First-principles data

PBEsol on HSE06 geometries gives Cr on Hf's site in monoclinic HfO2 (P21/c) (charge +1, spin 1/2, about C1 symmetry, nucleus: O with 1 Cr at 2.07 Å and 3 Hf at 2.17 to 2.29 Å, 2.07 Å from the atom with the most spin) an isotropic ¹⁷O hyperfine coupling a of 0.17 MHz, an axial ¹⁷O hyperfine coupling b (A∥ = a + 2b) of 2.80 MHz, a quadrupole coupling eQVzz/h of ¹⁷O of -2.46 MHz and a net spin on the atom (in its Voronoi cell) of 0.007 electrons. r²SCAN on HSE06 geometries gives Cr on Si's site in alpha-quartz SiO2 (P3221) (charge -1, spin 3/2, about C2 symmetry, nucleus: O with 2 Si at 1.60 to 1.63 Å, 3.62 Å from the atom with the most spin, mean of 2 alike) (remark: in a test radical the isotropic part was over 25% off the all-electron value) an isotropic ¹⁷O hyperfine coupling a of -0.91 MHz and an axial ¹⁷O hyperfine coupling b (A∥ = a + 2b) of -0.23 MHz. DFT-HSE06 gives the point defect Zr$_{i}$ in monoclinic zirconium oxide (P2$_{1}$/c) (charge +3, spin 1/2, about C1 symmetry, nucleus: O with 3 Zr at 2.01 to 2.10 Å, 4.0 Å from the atom with the most spin) an isotropic ¹⁷O hyperfine coupling a of -0.94 MHz, an axial ¹⁷O hyperfine coupling b (A∥ = a + 2b) of -2.84 MHz, a quadrupole coupling eQVzz/h of ¹⁷O of -1.14 MHz, a field-gradient asymmetry η of 0.23, a net spin on the atom (in its Voronoi cell) of 0.019 electrons and a net p spin on the atom (in its PAW sphere) of 0.009 electrons. DFT-HSE06 gives the point defect Li$_{Zn}$ in monoclinic indium gallium zinc oxide (P2/m) (Ga and Zn ordered in rows, charge 0, spin 1/2, about C1 symmetry, nucleus: O with 1 Ga at 1.91 Å, 1 Li at 2.03 Å and 1 Zn at 2.03 Å, with the most spin) an isotropic ¹⁷O hyperfine coupling a of -50.6 MHz, an axial ¹⁷O hyperfine coupling b (A∥ = a + 2b) of -127 MHz, a quadrupole coupling eQVzz/h of ¹⁷O of -13.7 MHz, a field-gradient asymmetry η of 0.35, a net spin on the atom (in its Voronoi cell) of 0.842 electrons and a net s spin on the atom (in its PAW sphere) of 0.012 electrons.